Task: estimate the DFT (PBEsol) result for a (11-20) slab of Ba1 F6 Os1 in R-3, no. 148 (3.7 Å film).
Answer: surface energy σ 0.2 J/m^2

Task: estimate the HSE06 hybrid DFT result for the (10-11) surface of La4InGa2 in R-3m (8.9 Å film) (remark: doubtful: it includes the strain energy of another functional's geometry).
Answer: surface energy σ 0.8 J/m^2

Q: What does rVV10 give for a (100) slab of Ge2 Ni2 Np1 in I4/mmm, no. 139 (6.0 Å film) (remark: not the ground state)?
A: The surface energy σ is 1.6 J/m^2.

Q: What does HSE06 hybrid DFT give for the (11-20) surface of Rb2LiRhH6 in P-3m1 (5.9 Å film)?
A: The surface energy σ is 0.3 J/m^2.

Task: estimate the N12 result for a (11-20) slab of Cu1 Pd1 Sn2 in P-3m1, no. 164 (6.1 Å film) (remark: doubtful: it includes the strain energy of another functional's geometry).
Answer: surface energy σ 0.9 J/m^2

Q: What does MS-B86bl give for a (110) slab of Bi1 Ni1 Te1 in Pmn2$_{1}$, no. 31 (12.7 Å film) (remark: doubtful: it includes the strain energy of another functional's geometry)?
A: The surface energy σ is 0.4 J/m^2.

Task: estimate the DFT (PBEsol) result for a (100) slab of ordered Mn$_{2}$Ga$_{0.5}$Al$_{0.5}$ in Cmmm, no. 65 (5.8 Å film) (remark: doubtful).
Answer: surface energy σ 2.3 J/m^2

Task: estimate the WC result for a (001) slab of Nb2 Sn3 in Cmce, no. 64 (10.6 Å film) (remark: doubtful: it includes the strain energy of another functional's geometry).
Answer: surface energy σ 1.6 J/m^2

Task: estimate the r2SCAN meta-GGA result for the (110) surface of Zr2VN2 in C2/m (8.2 Å film).
Answer: surface energy σ 2.7 J/m^2

Task: estimate the DFT (PBEsol) result for a (11-20) slab of Mg1 Pb2 S5 Sn2 in R3m, no. 160 (6.0 Å film).
Answer: surface energy σ 0.5 J/m^2

Task: estimate the DFT-LDA result for a (001) slab of F6 Ga1 Nb1 in Fm-3m, no. 225 (9.0 Å film) (remark: doubtful: it includes the strain energy of another functional's geometry).
Answer: surface energy σ 0.0 J/m^2

Q: What does WC give for a (110) slab of Au1 In1 Sb1 in F-43m, no. 216 (4.7 Å film)?
A: The surface energy σ is 0.6 J/m^2.